* molybdenum carbide (Mo$_{2}$C) (Pbcn), (110)-oriented surface, 7.4 Å thick film: r2SCAN meta-GGA E$_{surf}$ 3.0 J/m2
* Sr-Sn compound Sr$_{5}$Sn$_{2}$ (C2/c), (001)-oriented surface, 8.4 Å thick film: vdW-DF-C09 (remark: doubtful: it includes the strain energy of another functional's geometry) E$_{surf}$ 0.8 J/m2
* palladium gold antimonide (Pd$_{3}$AuSb$_{8}$) (R$\bar{3}$), (0001)-oriented surface, 7.5 Å thick film: DFT (PBEsol) E$_{surf}$ 1.0 J/m2
* Ca-In-Ga compound CaIn$_{2}$Ga$_{2}$ (I4/mmm), (100)-oriented surface, 4.6 Å thick film: DFT (PBEsol) E$_{surf}$ 0.6 J/m2